Computed values

| Compound | Space group | Case | Method | Remark | Result |
|---|---|---|---|---|---|
| AgBiF$_5$ | C2/c | Hg dopant on an Ag site, site fraction 1/4 | PBEsol | - | energy of substitution -0.73 eV |
| SmTl$_3$ | Pm-3m | - | r2SCAN | - | density of states within about 0.2 eV of the Fermi energy 1.525 states/eV per atom; mean carrier speed at the Fermi energy 3.220 10⁵ m/s; spin polarization near E$_F$ 63.07 %; largest local spin magnetic moment μ$_{spin}$ 5.775 μ_B |
| CuHg$_2$GaSe$_4$ | I-42m | Na dopant on a Hg site, site fraction 1/8 | r2SCAN+SOC | doubtful: it includes the strain energy of another functional's geometry | energy of substitution -1.08 eV |
| BaN6 | P21/m | (010) surface, 6.5 Å film | r2SCAN | - | EA 1.04 eV |
| Ti$_2$Ta$_2$Ru$_3$Cu | R3m | - | PBEsol | - | density of states within about 0.4 eV of the Fermi energy 0.757 states/eV per atom |
| BaSrPd2Zn2 | P-3m1 | - | PBEsol | - | density of states within about 0.4 eV of the Fermi energy 0.414 states/eV per atom |
| Ca$_2$AuGa | Amm2 | - | r2SCAN+D3(BJ)-ATM+SOC | doubtful: it includes the strain energy of another functional's geometry | formation enthalpy -0.67 eV per atom |
| TmNi2P2 (thulium nickel phosphide) | I4/mmm | (100) facet, 3.8 Å film | vdW-DF-cx+U+SOC | doubtful: the run may have ended in a false, metastable or unconverged electronic or spin state | total magnetic moment per atom 0.14 μ_B/atom |